First-principles data

r²SCAN+rVV10 gives the etch step (*O)SiF3 + HF(g) → *OH + SiF4(g) (HF breaking the last Si-O back bond; once the site has reacted with 2 HF) on (10-10) α-quartz SiO2 bearing 7.6 vicinal OH groups per nm² (in-plane cell area of 1.31 nm²) a slab HOMO energy vs. vacuum before the reaction step of -8.33 eV, a slab conduction band minimum (CBM) including surface states, relative to vacuum, before reaction of -2.16 eV, a slab HOMO energy vs. vacuum after reaction, with any gas-phase product removed of -8.50 eV and a lowest unoccupied energy level of the slab relative to vacuum after the reaction step and removal of any gaseous product of -2.14 eV.
rev-vdW-DF2 predicts that the band of the B-F stretch of F bonded to B (one mode per cell) at the reacting site before the step F* + BF2* → BF3 (earlier: BF3 dissociates at its bond to F) on bare Mo(110) (1.1 nm² cell) (remark: not checked against measurements) has an integrated IR absorption intensity per cell, polarised along the surface normal of 79 km/mol.
r2SCAN gives an In atom (bonded to 6 O; 3.72 Å from the defect) at an O vacancy with one H 3.6 Å away (charge -1; as H on metal; the missing O was bonded to 2 In, 1 Ga and 1 Zn; the metals nearest to the vacant site are Zn at 1.8 Å, In at 1.8 Å, Zn at 2.5 Å, In at 2.7 Å and In at 3.5 Å) in In-Ga-Zn oxide (amorphous, 4:1:1 metal atomic ratio) (remark: such values missed their lab check, which had only other elements; a learned potential made the glass; it may ionize in a larger cell; metals trap two of the electrons, and in HSE06 such forms are almost never as stable as charge +1) a ¹¹⁵In quadrupole coupling C_Q (eQV_zz/h) of 159 MHz and a quadrupole asymmetry parameter η of 0.77.
r2SCAN gives N at the Σ11 (332)[1-10] symmetric tilt grain boundary in fcc Cu (0.83 solute atoms/nm²) (remark: this method missed its lab check) a most negative segregation energy among the sites, from the most stable site in bulk Cu (negative = attractive) of -0.72 eV.
PBEsol on rescaled r²SCAN geometries gives a free-standing 2.97 nm thick (111) film of TaC (Fm-3m) (thickness 23 atomic layers, two Ta-terminated surfaces, T = 300 K, I ∥ [1-21]) (remark: not checked against measurements) a width-normalized ballistic conductance of 22.0 G₀/nm, a ballistic conductance per unit cross-sectional area of 0.577 ×10¹⁵ S/m², a ballistic conductance per unit area relative to bulk of 0.517 and a CRTA conductivity divided by the bulk value at identical τ of 0.334.
PBEsol on HSE06 geometries predicts that a N substitutional on O paired with a N substitutional on O in theta-Al2O3 (charge +1, spin 1/2, on the O site with 3 Al at a mean 1.79 Å and the O site with 3 Al at a mean 1.79 Å, about C2h symmetry, nucleus: Al with 4 O at 1.75 to 1.80 Å, 4.56 Å from the atom with the most spin, mean of 4 alike) (remark: this charge is never the stable one; the isotropic part lacks core polarization) has an isotropic ²⁷Al HFCC of 1.61 MHz and a ²⁷Al dipolar hyperfine coupling b (A∥ = a_iso + 2b) of 0.37 MHz.
PBEsol ΔSCF on r²SCAN+rVV10 geometries predicts that a C atom (bonded to 2 H, C and I) of intact adsorbed EtI on adsorbate-free W (110) facet (coverage = 0.88/nm2) (remark: not checked against measurements; at best metastable, as a reacted form is lower) has a core-level C 1s binding-energy shift (relative to C bonded to 2 H, C and I in gaseous EtI, after adding the adsorbate-free surface's work function) of -2.70 eV.
rev-vdW-DF2 predicts that Ti5Si3 deposition via 5 TiCl4(g) + 13 SiH3CH3(g) → Ti5Si3(s) + 10 SiCl2(g) + 13 H2(g) + 13 CH4(g) (remark: this method missed its lab check, putting depositions too far uphill) has a reaction energy (electronic) of 12.02 eV, a thermodynamic driving force as ΔG of reaction at 200 °C, each gas at 1 bar of 1.48 eV, a thermodynamic driving force as ΔG of reaction at 300 °C, each gas at 1 bar of -0.64 eV and a thermodynamic driving force as ΔG of reaction at 400 °C, each gas at 1 bar of -2.77 eV.
TASK on r²SCAN+rVV10 geometries gives an orthorhombic (Pca2_1) HfO2(001) ferroelectric capacitor with Hf(0001) electrodes at zero bias (hcp hafnium constrained to the film's in-plane cell, film 8 cationic layers thick, one domain, sharp interfaces, polarization defined against the cubic fluorite parent) (remark: the same calculation in r2SCAN+rVV10 missed its lab check; the electrode is strained by up to 5.6%; includes any change in the interface's bonding) a change in electron Schottky barrier height on polarization reversal (P away from minus toward the electrode) of -0.64 eV.
LAK on r²SCAN geometries gives an O atom (bonded to 1 In and 3 Zn; 1.94 Å from the defect) at interstitial H (charge -1; as a hydroxyl; nearest metals Zn at 2.4 Å, Zn at 2.5 Å, Zn at 2.7 Å, Zn at 2.8 Å and In at 2.8 Å) in amorphous In-Zn-O with In:Zn = 1:5 (remark: such values missed their lab check; a learned potential made the glass; it may ionize in a larger cell; metals trap two of the electrons, and in HSE06 such forms are almost never as stable as charge +1; includes a lasting rearrangement of the glass) an electric quadrupole coupling constant C_Q of the O-17 nucleus of -1.59 MHz.
PBEsol ΔSCF on r²SCAN+rVV10 geometries gives a surface Si atom (bonded to 3 Si, and to Cl of the adsorbate; 1.6 Å below the adsorbate-free surface's top heavy atom) beside reacted BCl3 (split into BCl2F (with F from the slab, with no bond to the surface) and Cl (on Si)) on F/Si(111) (1 ML, one F on each top Si) (coverage = 0.87/nm2) (remark: its lab check passed, but had no case like this; an idealized termination; other products may be lower) a Si 2p3/2 binding energy (referenced to the vacuum level of the adsorbate-free surface, calibrated to one measured line) of 106.68 eV and a Si 2p3/2 binding energy shift relative to the substrate peak of 0.62 eV.
r²SCAN on HSE06 geometries gives a N substitutional on O paired with Si on the Hf site in hafnon (HfSiO4) (charge -2, spin 1/2, about C1 symmetry, nucleus: N with 2 Si at 1.65 to 1.68 Å and 1 Hf at 2.15 Å, part of the defect, 1.68 Å from the atom with the most spin) a local spin population from Voronoi analysis of 0.062 electrons.
HSE06 predicts that an Al substitutional on Hf paired with the Cu interstitial in m-HfO2 (charge +1, spin 1/2, about C1 symmetry, nucleus: Al with 5 O at 1.79 to 2.13 Å and 1 Cu at 2.49 Å, part of the defect, 2.49 Å from the atom with the most spin) (remark: the isotropic part lacks core polarization) has an aluminum-27 A-tensor principal value closest to zero of -4.14 MHz, an intermediate-magnitude principal value of the ²⁷Al hyperfine tensor of -6.31 MHz and a largest-magnitude principal value of the ²⁷Al hyperfine tensor of -6.47 MHz.
RPBE on r²SCAN+rVV10 geometries gives one Cd atom on free-standing monolayer GaSe with one Se vacancy in the upper face (remark: the same calculation in r2SCAN+rVV10 missed its lab check) a transition-state energy for penetration relative to the free atom of 1.73 eV and a transition-state energy for passing through the sheet, relative to an adatom on the pristine sheet of 1.58 eV.
HSE06 ΔSCF on r²SCAN geometries gives a Ta substitutional on Zr paired with an Y substitutional on Zr in monoclinic ZrO2 (charge 0, atom: Y with 7 O at 2.16 to 2.33 Å, part of the defect) (remark: such values missed their lab check, which had only other elements) an Y 3d XPS chemical shift vs. Y on the Zr site (q = -1) of 0.26 eV.
HSE06 predicts that C on N's site next to Ti on Al's site in wurtzite AlN (P63mc) (charge -1, spin 1/2, about Cs symmetry, nucleus: Al with 1 C at 1.89 Å and 3 N at 1.90 to 1.91 Å, 3.14 Å from the atom with the most spin, mean of 2 alike) (remark: the isotropic part lacks core polarization) has an aluminum-27 A-tensor principal value closest to zero of 5.62 MHz, an intermediate-magnitude principal value of the ²⁷Al hyperfine tensor of 5.96 MHz and a largest-magnitude principal value of the ²⁷Al hyperfine tensor of 8.83 MHz.
r²SCAN+rVV10 gives the reaction HF(g) → F(surface) + 1/2 H2(g) on Ag(100) + 0.8 F/nm² (adsorbed on the bare surface) (cell area 1.33 nm²) (remark: this method missed its lab check) a mean reaction energy between zero coverage and this coverage of -0.24 eV.
r²SCAN with semicore states predicts that a Ga atom (bonded to 4 O at 1.82 to 1.89 Å) in amorphous Ga-Zn-O with Ga:Zn = 2:1 (defect-free, melt-quenched sample 8) (remark: such values missed their lab check; a learned potential made the glass) has a NQCC C_Q for Ga-71 of 19.6 MHz.
r2SCAN gives an O atom (bonded to 1 Ga and 2 Zn; to 1 In, 1 Ga and 2 Zn without the defect; 3.36 Å from the defect) at an O vacancy holding two H (charge +2; as one H on metal and a hydroxyl; the missing O was bonded to 2 In and 1 Zn; nearest metals In at 1.8 Å, Zn at 2.5 Å, Zn at 2.7 Å, In at 2.8 Å and Zn at 3.2 Å) in amorphous In-Ga-Zn oxide (In:Ga:Zn = 2:1:2) (remark: such values missed their lab check; a learned potential made the glass; the structure isn't a minimum in HSE06; includes a lasting rearrangement of the glass) an electric quadrupole coupling constant C_Q of the O-17 nucleus of 3.25 MHz and a quadrupole asymmetry parameter η of 0.29.
PBE0-D3(BJ) on r²SCAN+rVV10 geometries gives the reaction Ca-O + NH3 → Ca-NH2 + H-O of one molecule with one Ca-O bond in non-crystalline CaMgSi2O6 (reaction at the bond whose TS lies lowest of those examined) (remark: barely checked against measurements; a learned potential made the glass; probably about 0.2 eV too low, to judge by coupled cluster on molecules; the search is unsure in glasses with a metal; the attacked bond doesn't fully break; includes the molecule's move from another atom, where it may react more easily) an activation energy Ea from the lowest-energy pre-reaction state at the bond of 1.08 eV.
ωB97M-V//ωB97X-D3(BJ) gives the gas-phase OA reaction Rh(C2H4)2(acac) + H2S ⟶ RhH(C2H4)2(acac)(SH) (acac: acetylacetonate) an Eckart tunnelling factor κ at 100 °C for the highest TS of 1.4, an Eckart tunnelling factor κ at 200 °C for the highest TS of 1.3, an Eckart tunnelling factor κ at 300 °C for the highest TS of 1.2 and an Eckart tunnelling factor κ at 400 °C for the highest TS of 1.1.
rev-vdW-DF2 gives an ordered monolayer of the silanetriol C18H40O3Si (O-H* + R-Si(OH)3 → O-Si(OH)2R* + H2O, R = octadecyl) on hydroxylated wurtzite ZnO(0001), with 5.6 bridging OH per nm² (3.7 molecules per square nanometre, with 2 in the computational cell) (remark: this kind of calculation missed its lab check; the polar slab has an unscreened field; such changes were mostly too negative; the silanes aren't cross-linked; protons moved, so the layer isn't quite the equation's product; includes a rearrangement of the surface) a ΔΦ (vacuum level shift, no band bending) of 2.08 eV.
rev-vdW-DF2 on r²SCAN+rVV10 geometries gives the reaction Hf-O + H2 → Hf-H + H-O of one molecule with one Hf-O bond in non-crystalline HfAl2O5 (one bond selected for low ETS, r = 1.93 Å, CN(attacked Hf) = 7 O, CN(leaving O) = 2 Hf, θ(Hf–O–Hf) = 150°) (remark: barely checked against measurements; a learned potential made the glass; probably about 0.2 eV too low, to judge by coupled cluster on molecules; the search is unsure in glasses with a metal; the attacked bond doesn't fully break) an ETS (vs. free gas + empty glass) of 1.48 eV and an activation energy Ea from the lowest-energy pre-reaction state at the bond of 0.86 eV.
r2SCAN predicts that ScAl3 (Pm-3m) (L12 phase, uniaxially compressed along [111] with the remaining stresses relaxed to zero) (remark: past the first instability in r2SCAN) has a separation r(Al–Al) of the neighboring atoms pulled apart most under compression to 14% strain of 3.009 Å, a separation r(Al–Al) of the neighboring atoms pulled apart most under compression to 16% strain of 3.050 Å, a separation r(Al–Al) of the neighboring atoms pulled apart most under compression to 18% strain of 3.100 Å, a separation r(Al–Al) of the neighboring atoms pulled apart most under compression to 19% strain of 3.124 Å, a separation r(Al–Al) of the neighboring atoms pulled apart most under compression to 20% strain of 3.157 Å and a separation r(Al–Al) of the neighboring atoms pulled apart most under compression to 22% strain of 3.264 Å.